Simulation summary

Q: What does r2SCAN meta-GGA give for AlInSe₃ [R3c]?
A: The electron band mass is 0.08 mₑ.

Task: estimate the revM06 result for matlockite-type BrFSr [P4/nmm].
Answer: theoretical minimum direct energy gap 8.134 eV

Task: estimate the DFT (PBEsol) result for GaInPSb [R3m] (+1.2% uniaxial strain along [0001]).
Answer: lowest zone-center optical phonon frequency (negative if imaginary) 32.35 cm⁻¹

Q: What does r2SCAN meta-GGA give for AlN₃Y₂ [Immm] (+0.8% biaxial strain in the (010) plane)?
A: The a-axis length is 3.277 angstrom, the unit-cell parameter b is 4.786 angstrom, the lattice parameter c is 9.847 angstrom, the mass density is 5.307 g/cm³, the mean nearest-neighbour (NN) spacing is 2.249 angstrom and the shortest N–neighbor distance in the first coordination shell is 2.190 angstrom.